Computed values

When a (11-20)-oriented O3-NaCoO2 surface (space group R-3m) (5.8 Å thick) is calculated with DFT (PBEsol), the avg. NN distance rNN is 1.957 Å, the film thickness (nucleus to nucleus) is 4.980 Å and the shortest nearest-neighbor distance is 1.814 Å.